Simulation summary

Hf₄N₃ [R3m], Br in an interstitial position
functional: DFT (r2SCAN)
V(host + one Br atom) − V(host): 17.1 Å³
total magnetic moment of the cell with one extra Br atom relative to the pristine cell: -8.13 μB

TiMoAl6 [P4/mmm], interstitial Br
functional: DFT (r2SCAN)
V(host + one Br atom) − V(host): 38.2 Å³
total magnetic moment of the cell with one extra Br atom relative to the pristine cell: 0.00 μB

Ti2ZnN [Cmcm], interstitial Br
functional: DFT (r2SCAN)
remark: with one Zn atom pushed out of its site
V(host + one Br atom) − V(host): 18.9 Å³

ScHf₃N₄ [Pm3̄m], Br in an interstitial position
functional: DFT (r2SCAN)
remark: with one N atom pushed out of its site
V(host + one Br atom) − V(host): 29.4 Å³

Ba₂Nb₅O₉ [P4/mmm], Br in an interstitial position
functional: DFT (r2SCAN)
remark: with one O atom pushed out of its site
V(host + one Br atom) − V(host): 29.3 Å³

Zr₄MoC₅ [R3̄m], Br in an interstitial position
functional: DFT (r2SCAN)
remark: with one C atom pushed out of its site
V(host + one Br atom) − V(host): 35.2 Å³

Co₈Ga [I4/mmm], Br in an interstitial position
functional: DFT (r2SCAN)
V(host + one Br atom) − V(host): 26.0 Å³
total magnetic moment of the cell with one extra Br atom relative to the pristine cell: -0.58 μB

Y₄HfN₅ [I4/m], Br in an interstitial position
functional: DFT (r2SCAN)
remark: with one N atom pushed out of its site
V(host + one Br atom) − V(host): 25.8 Å³

ZrNi2Si2 [I4/mmm], interstitial Br
functional: DFT (r2SCAN)
V(host + one Br atom) − V(host): 30.7 Å³
total magnetic moment of the cell with one extra Br atom relative to the pristine cell: 0.00 μB

SrNbO3 [Pnma], interstitial Br
functional: DFT (r2SCAN)
V(host + one Br atom) − V(host): 21.3 Å³
total magnetic moment of the cell with one extra Br atom relative to the pristine cell: 0.02 μB

Sc₅As₄Te [Immm], Br in an interstitial position
functional: DFT (r2SCAN)
V(host + one Br atom) − V(host): 39.7 Å³
total magnetic moment of the cell with one extra Br atom relative to the pristine cell: 0.00 μB

IrSi₆₄ [R3̄m], Br in an interstitial position
functional: DFT (r2SCAN)
V(host + one Br atom) − V(host): 24.6 Å³
total magnetic moment of the cell with one extra Br atom relative to the pristine cell: 0.00 μB

cubic perovskite SrTaO₃, Br in an interstitial position
functional: DFT (r2SCAN)
V(host + one Br atom) − V(host): 15.2 Å³
total magnetic moment of the cell with one extra Br atom relative to the pristine cell: 0.00 μB

HfTa₂N [P4/nmm], Br in an interstitial position
functional: DFT (r2SCAN)
remark: with one N atom pushed out of its site
V(host + one Br atom) − V(host): 19.5 Å³

Zr₇O₈N₄ [P1], Br in an interstitial position
functional: DFT (r2SCAN)
V(host + one Br atom) − V(host): 25.3 Å³
total magnetic moment of the cell with one extra Br atom relative to the pristine cell: 1 μB